SevenNet-l3i5 (machine-learned potential) run on Sc7Ni2Te2 (No. 44), -3% axial strain in the [100] direction finished: mean atomic volume = 21.4 Å³ per atom
HSE06 run on TaV2Mo3 (No. 139) finished: mean atomic volume = 14.9 Å³ per atom
B1WC run on LiSrHfNbO6 (F-43m) finished: mean atomic volume = 12.8 Å³ per atom
GGA-PBEsol run on Ga5Sb3S (No. 193) finished: mean atomic volume = 21.5 Å³ per atom
PET-OMAD-S (machine-learned potential) run on Zr3WN6 (Cmc21) finished: mean atomic volume = 12.2 Å³ per atom
GGA-PBEsol run on Sr2CuPd3P4 (No. 115) finished: mean atomic volume = 17.5 Å³ per atom
r²SCAN+D3(BJ) run on ordered Hf0.5Ti0.5Se2 (No. 5) finished: mean atomic volume = 23.6 Å³ per atom
HSE06 run on InAl4P4As (I-4) finished: mean atomic volume = 21.8 Å³ per atom
MACE-MPA-0 (machine-learned potential) run on BaCaRu2O6 (No. 31), P = 2.5 GPa finished: mean atomic volume = 12.5 Å³ per atom
GGA-PBEsol run on ordered TaW0.25Mo0.75 (No. 47) finished: mean atomic volume = 16.3 Å³ per atom
r²SCAN+D3(BJ) run on C8H6Se2 (P21/c), at 3 GPa finished: mean atomic volume = 10.3 Å³ per atom
HISS run on ErAlSi2 (No. 164) finished: mean atomic volume = 19.1 Å³ per atom
PET-OMAD-S (machine-learned potential) run on BaTiSe3 (P63/mmc), +2% uniaxial strain along [0001] finished: mean atomic volume = 25.1 Å³ per atom
SevenNet-0 (machine-learned potential) run on MgCd2Zn2O5 (No. 1) finished: mean atomic volume = 14.1 Å³ per atom
SevenNet-0 (machine-learned potential) run on PtFePdNi (No. 10) finished: mean atomic volume = 13.6 Å³ per atom
GGA-PBEsol run on CaZnV2O7 (No. 5) finished: mean atomic volume = 13.1 Å³ per atom
LDA run on ordered BaTe0.5Se0.5 (No. 123) finished: mean atomic volume = 32.4 Å³ per atom
PET-OMat-S (machine-learned potential) run on Hf6CoTe2 (P-62m) finished: mean atomic volume = 20.6 Å³ per atom
LDA run on CoI3 (No. 12), +1.6% axial strain in the [010] direction finished: mean atomic volume = 27.6 Å³ per atom
r²SCAN+D3(BJ) run on ordered ZrS0.8Se1.2 (No. 156) finished: mean atomic volume = 24.4 Å³ per atom
HSE06 run on AgGa3AsPSe2 (No. 3), Pmm2 configuration finished: mean atomic volume = 23.3 Å³ per atom
rVV10 run on In4Hf3PbTe4 (No. 6) finished: mean atomic volume = 30.0 Å³ per atom
GGA-PBEsol run on Sc5Ga3N8 (P2/m) finished: mean atomic volume = 10.6 Å³ per atom
EAM (force field) run on Co5Pd3 (Pmm2) finished: mean atomic volume = 12.7 Å³ per atom